Calculated properties

strontium lanthanum ruthenium oxide (Sr2LaRuO6) (space group #148); optB88-vdW (remark: doubtful: the gap is so narrow that the bands may be inverted); directionally averaged hole effective mass (harmonic mean) 3.850 m0
SrPbHfTiO6 (space group #82); MS2 (remark: doubtful); directionally averaged hole effective mass (harmonic mean) 1.242 m0
Mg2ZnHgSeTe3 (space group #6); PBE+D3(BJ); directionally averaged hole effective mass (harmonic mean) 0.231 m0; enthalpy of mixing ΔH_mix from the Pm end members Mg2Hg2SeTe3 and Mg2Zn2SeTe3 4.879 meV/atom
SnSi2Ge3C6 (space group #8); r2SCAN; directionally averaged hole effective mass (harmonic mean) 0.419 m0; enthalpy of mixing ΔH_mix from the Cm end members SnSi5C6 and SnGe5C6 8.394 meV/atom
barium strontium silver oxide (BaSrAg4O4) (space group #119); PBEsol; directionally averaged hole effective mass (harmonic mean) 0.510 m0
zinc aluminum gallium selenide (ZnAlGaSe4) (space group #82); PBE; directionally averaged hole effective mass (harmonic mean) 0.368 m0; G_Hill 23.77 GPa; Young's modulus (Voigt–Reuss–Hill average) 58.83 GPa; elastic stiffness constant C11 55.74 GPa; elastic stiffness constant C12 25.16 GPa; elastic stiffness constant C13 28.58 GPa
calcium hafnium zirconium sulfide (Ca4HfZr3S12) (space group #6); PBEsol; directionally averaged hole effective mass (harmonic mean) 0.665 m0; enthalpy of mixing ΔH_mix from the Pnma end members CaZrS3 and CaHfS3 0.092 meV/atom
WMo3Te6S2 (space group Pm); PW91; directionally averaged hole effective mass (harmonic mean) 1.816 m0
magnesium cadmium zinc oxide (Mg2CdZn3O6) (space group #146); vdW-DF2; directionally averaged hole effective mass (harmonic mean) 0.679 m0; G_Hill 39.27 GPa; Young's modulus (Voigt–Reuss–Hill average) 104.8 GPa; largest normal-mode wavenumber at the simulation cell's Brillouin-zone center 546.7 cm⁻¹; νH 0.335; vL (polycrystal) 5.863 km/s
indium gallium aluminum phosphide (InGaAl8P10) (space group #6); PBE; directionally averaged hole effective mass (harmonic mean) 0.372 m0; enthalpy of mixing ΔH_mix from the R3m end members GaAl4P5 and InAl4P5 -0.877 meV/atom
W2MoS4Se2 (space group #8); PBE+D3(BJ); directionally averaged hole effective mass (harmonic mean) 0.715 m0
Mn2NbVO7 (space group Cm); PBE; directionally averaged hole effective mass (harmonic mean) 1.208 m0; max. atomic spin moment ms 4.274 μB
Pb2SeSO6, 2D sheet; r2SCAN; directionally averaged hole effective mass (harmonic mean) 8.636 m0
lithium copper sulfide (LiCuS) (space group #131); PBEsol; directionally averaged hole effective mass (harmonic mean) 0.209 m0; G_Hill 38.75 GPa; Young's modulus (Voigt–Reuss–Hill average) 99.44 GPa; elastic stiffness constant C11 128.2 GPa; elastic stiffness constant C12 43.22 GPa
Y2InGaAl2N6 (space group #1); PBE; directionally averaged hole effective mass (harmonic mean) 1.563 m0; G_Hill 58.61 GPa; Young's modulus (Voigt–Reuss–Hill average) 155.1 GPa; largest normal-mode wavenumber at the simulation cell's Brillouin-zone center 677.6 cm⁻¹; enthalpy of mixing ΔH_mix from the Cm end members YGaAlN3 and YInAlN3 -1.492 meV/atom; νH 0.323
Mo4SSe7 (space group Cm), sheet, 2 layers; r2SCAN+rVV10; directionally averaged hole effective mass (harmonic mean) 1.313 m0